First-principles data

hexagonal K$_{3}$Sb (0001) (21.4 Å slab) was studied in LDA (remark: doubtful: it includes the strain energy of another functional's geometry), where its surface energy per unit area equals 0.24 J/m². HfScSi (11-20) [#194] (9.3 Å slab) was studied in RPBE (remark: doubtful: it includes the strain energy of another functional's geometry), where its surface energy per unit area equals 0.98 J/m². Within PBE, the (11-20) surface plane of zincite (ZnO) (4.9 Å slab) is found to have a surface energy per unit area of 0.92 J/m². Within MACE-MPA-0 (machine-learned potential), VTiC$_{2}$ (11-20) [#166] (4.5 Å slab) is found to have a surface energy per unit area of 3.06 J/m². ordered Sn$_{0.5}$Si$_{0.5}$O$_{2}$ (010) [#7] (16.0 Å slab) was studied in PBEsol, where its surface energy per unit area equals 0.73 J/m². Within r²SCAN+SOC, the (11-20) surface of PTaC2 [R3m] (9.1 Å film) (remark: doubtful: it includes the strain energy of another functional's geometry) is found to have a surface energy per unit area of 1.10 J/m². Within PW91, ordered ZrSi$_{0.5}$Ge$_{0.5}$ (010) [#11] (3.9 Å slab) (remark: doubtful: it includes the strain energy of another functional's geometry) is found to have a surface energy per unit area of 1.73 J/m². Within rigid-ion Morse (force field), TiSnO$_{4}$ (110) [#109] (4.7 Å slab) is found to have a surface energy per unit area of 1.95 J/m². Within PET-MAD-S 1.6 (machine-learned potential), CsCl-type TlI (110) (5.9 Å slab) is found to have a surface energy per unit area of 0.12 J/m². Within SevenNet-0 (machine-learned potential), TaMoW$_{2}$N$_{4}$ (11-20) [#156] (5.8 Å slab) is found to have a surface energy per unit area of 1.38 J/m². ordered W$_{0.5}$Mo$_{0.5}$C (11-20) [#187] (7.2 Å slab) was studied in BLYP (remark: doubtful: it includes the strain energy of another functional's geometry), where its surface energy per unit area equals 2.98 J/m². Within r²SCAN, ordered Mg$_{0.5}$Cd$_{0.5}$Se (11-20) [#160] (4.3 Å slab) is found to have a surface energy per unit area of 0.39 J/m².